DFT results

DFT-r2SCAN gives the fcc Rh(111) / 12.4 H atoms per nm² / fcc Rh(111) junction (listed from the bottom up, close-packed rows parallel, the two leads aligned) (remark: an idealized interface) a mean Bader net charge q of the H atoms in the interfacial layer of -0.10 e and a min. H-Rh interatomic distance, d_min of 1.95 Å.